Computed values

Calculations on Hf5Os6Ga2 [I4/mmm] with DFT (PBEsol) yield a magnetic moment per atom of 0.00 μ_B/atom.
Calculations on rhombohedral Sr2La2Bi3 [R-3m] with r2SCAN+rVV10 (remark: the magnetic order is undecided) yield a magnetic moment per atom of 0.14 μ_B/atom.
Calculations on tetragonal ZrZn3Al2 [P4/mmm] with DFT (r2SCAN) yield a magnetic moment per atom of 0.00 μ_B/atom.
Calculations on tetragonal HfTaC2 [I41/amd] with DFT (r2SCAN) yield a magnetic moment per atom of 0.00 μ_B/atom.
With DFT (r2SCAN), we obtain for orthorhombic KY4Ge5 [Pmma] a magnetic moment per atom of 0.02 μ_B/atom.
Calculations on orthorhombic RePt2 [Immm] with DFT (r2SCAN) yield a magnetic moment per atom of 0.00 μ_B/atom.
Calculations on AgIn26As26I [R3m] with HSEsol yield a magnetic moment per atom of 0.00 μ_B/atom.
Calculations on monoclinic KScSe2 [C2/c] with hybrid DFT (HSE06) yield a magnetic moment per atom of 0.00 μ_B/atom.